Computed values

| compound | space group | case | functional | remark | surface energy [J/m2] |
|---|---|---|---|---|---|
| orthorhombic Hf2TiN | Immm, orthorhombic | (010) slab, 8.1 Å thick | MS0 | doubtful: it includes the strain energy of another functional's geometry | 2.0 |